HSE06+D3(BJ) run on monoclinic NbSn₂Se₂S₄ (space group C2/m), ε_biax = -0.75% in the (001) plane finished: atomic volume = 21.7 A^3/atom
r2SCAN run on AuScO2 (space group R-3m) finished: me* = 0.63 m_0
HSE06 run on triclinic Co₂AlInO₈ (space group P1̄), FM spin arrangement finished: highest spin moment of any atom = 0.614 μB
PBEsol run on triclinic In₂AlGaS₄ (space group P1) finished: theoretical density = 4.018 g/cc, average nearest-neighbor distance = 2.436 Å, length of lattice vector a = 5.940 Å, b = 6.022 Å, cell parameter along the c axis = 6.729 Å, S-site bond length averaged over the 2 nearest neighbours = 2.295 Å